Computed values

[r²SCAN] orthorhombic Sc3Mn2PdGe3 [Amm2], neutral Ge_Pd center, calculated in a cell of 36 atoms (remark: not the ground state): electronic DOS in a window of about ±0.4 eV centered on the Fermi energy = 0.491 states/eV per atom, spin polarisation of the electronic states near the Fermi level = -27.17 %, total spin magnetic moment of the cell = 28.45 μ_B, largest on-site spin moment = 3.822 μ_B
[HSE06] tetragonal La2Pd4InGe3 [P-4m2], neutral O_i center, calculated in a cell of 30 atoms: electronic DOS in a window of about ±0.4 eV centered on the Fermi energy = 0.392 states/eV per atom
[HSE06] monoclinic Ga4N3As [Cm], Mg_Ga center (next to 3 N), substituted fraction x = 1/16: electronic DOS in a window of about ±0.4 eV centered on the Fermi energy = 0.047 states/eV per atom
[PBEsol] monoclinic Au7Ag5 [C2/m], neutral Va_Ag center (next to 4 Ag and 8 Au), calculated in a cell of 36 atoms: electronic DOS in a window of about ±0.4 eV centered on the Fermi energy = 0.274 states/eV per atom
[BEEF-vdW] Ir6CoNi [C2/m], neutral Ir vacancy (next to 3 Co, 8 Ir and 1 Ni), 32-atom cell: electronic DOS in a window of about ±0.4 eV centered on the Fermi energy = 1.234 states/eV per atom, spin polarisation of the electronic states near the Fermi level = -4.31 %, total spin magnetic moment of the cell = 7.263 μ_B, largest on-site spin moment = 1.450 μ_B
[PBEsol] trigonal V6Ge2P [P31m], neutral O_i center, calculated in a cell of 27 atoms: electronic DOS in a window of about ±0.4 eV centered on the Fermi energy = 0.764 states/eV per atom
[r²SCAN] Ca2CoNiO2 [I-42m]: electronic DOS in a window of about ±0.4 eV centered on the Fermi energy = 0.308 states/eV per atom, spin polarisation of the electronic states near the Fermi level = -81.85 %, largest on-site spin moment = 1.191 μ_B
[HSE06] tetragonal La2Pt3InSi4 [P-4m2]: electronic DOS in a window of about ±0.4 eV centered on the Fermi energy = 0.258 states/eV per atom
[r²SCAN+SOC] Sc3Pd12Sb [P4/mmm], neutral Sc vacancy (site 1 of 2), 32-atom cell: electronic DOS in a window of about ±0.4 eV centered on the Fermi energy = 0.618 states/eV per atom
[PBEsol] tetragonal TaPd14Cu [P4/mmm]: electronic DOS in a window of about ±0.4 eV centered on the Fermi energy = 1.041 states/eV per atom
[r²SCAN] tetragonal HfRuPdGa [I-4m2], Ti_Hf center, substituted fraction x = 1/8: electronic DOS in a window of about ±0.4 eV centered on the Fermi energy = 0.300 states/eV per atom
[optPBE-vdW] Y2IrRh [Fm-3m], Ag substituting for Ir, 1 in 8: electronic DOS in a window of about ±0.4 eV centered on the Fermi energy = 0.455 states/eV per atom
[optB88-vdW] Sr3Cu2Sn7 [P2/m], neutral Sr vacancy (next to 4 Cu and 10 Sn), 24-atom cell: electronic DOS in a window of about ±0.4 eV centered on the Fermi energy = 0.435 states/eV per atom
[rMS-RPBEl] Ta2NbWSi8 [P2/m], neutral Nb-on-Ta antisite (site 1 of 2), 24-atom cell: electronic DOS in a window of about ±0.4 eV centered on the Fermi energy = 0.263 states/eV per atom
[optB86b-vdW] tetragonal PdTeI [P4_2/mmc], Se_Te center, substituted fraction x = 1/8 (remark: doubtful): electronic DOS in a window of about ±0.4 eV centered on the Fermi energy = 0.492 states/eV per atom
[r²SCAN+D3(BJ)-ATM] orthorhombic Y2In5Sn [Pbam]: electronic DOS in a window of about ±0.4 eV centered on the Fermi energy = 0.397 states/eV per atom
[PBEsol] orthorhombic PdNiIn4 [Fmmm], neutral In_i center, calculated in a cell of 24 atoms: electronic DOS in a window of about ±0.4 eV centered on the Fermi energy = 0.425 states/eV per atom
[PBEsol] monoclinic In3N2As [Cm], neutral Va_As center (site 1 of 2), calculated in a cell of 36 atoms: electronic DOS in a window of about ±0.4 eV centered on the Fermi energy = 0.139 states/eV per atom
[r²SCAN] Eu2Ca4Sn5Pb3 [C2]: electronic DOS in a window of about ±0.4 eV centered on the Fermi energy = 0.791 states/eV per atom, spin polarisation of the electronic states near the Fermi level = 47.79 %, largest on-site spin moment = 6.970 μ_B, ΔE_mix vs. Immm EuCa2Sn4 and Immm EuCa2Pb4 = 7.228 meV/atom
[r²SCAN] CoPdPt2Cu10 [Pm]: electronic DOS in a window of about ±0.4 eV centered on the Fermi energy = 0.386 states/eV per atom, spin polarisation of the electronic states near the Fermi level = -19.18 %, largest on-site spin moment = 1.918 μ_B
[PBEsol] tetragonal MgLa2Cu4Si3 [P-4m2], Ca_Mg center, substituted fraction x = 1/4: electronic DOS in a window of about ±0.4 eV centered on the Fermi energy = 0.442 states/eV per atom
[r²SCAN+D3(BJ)-ATM] tetragonal Ca4InSb [P4/mmm]: electronic DOS in a window of about ±0.4 eV centered on the Fermi energy = 0.338 states/eV per atom
[r²SCAN] monoclinic Y2IrSi [C2], Au_Ir center, substituted fraction x = 1/7: electronic DOS in a window of about ±0.4 eV centered on the Fermi energy = 0.692 states/eV per atom
[PBEsol] rhombohedral MnGa4 [R-3m], As_Mn center, substituted fraction x = 1/6: electronic DOS in a window of about ±0.4 eV centered on the Fermi energy = 0.403 states/eV per atom, total spin magnetic moment of the cell = 0.000 μ_B, largest on-site spin moment = 0.000 μ_B